First-principles data

VWZn [P3m1], +1% biaxial strain in the (11-20) plane by GGA-PBEsol -> density of states N(E) averaged over approximately E_F ± 0.2 eV 0.783 states/eV per atom, average band velocity magnitude at E_F 2.986 10⁵ m/s, total energy per atom referenced to zero strain 3.375 meV/atom, avg. in-plane stress (+ = tension) 3.674 GPa
Ge3Si2C [Cm], (001) plane strained biaxially by +2% by TM -> density of states N(E) averaged over approximately E_F ± 0.2 eV 0.075 states/eV per atom